First-principles data

Cs₅Ag₂PO₄ (P4̄2m, No. 111), carriers: holes; HSE06; smallest principal hole effective mass (HSE06) 0.62 m_e; HSE06 hole effective mass along the heaviest direction 1.97 m_e; assured m*_DOS,h (HSE06) 0.76 m_e; hole Fermi surface complexity factor (HSE06) 0.9; assured Nv*K* for holes (HSE06) 0.9; smallest HSE06-calculated vertical energy distance from the hole band to the next band near the VB edge 1.97 eV
NaCa₂Y₂AsS₄ (C2/m, No. 12), carriers: holes; HSE06; smallest principal hole effective mass (HSE06) 0.20 m_e; HSE06 hole effective mass along the heaviest direction 3.00 m_e; assured m*_DOS,h (HSE06) 0.66 m_e; hole Fermi surface complexity factor (HSE06) 1.8; assured Nv*K* for holes (HSE06) 1.8; smallest HSE06-calculated vertical energy distance from the hole band to the next band near the VB edge 0.22 eV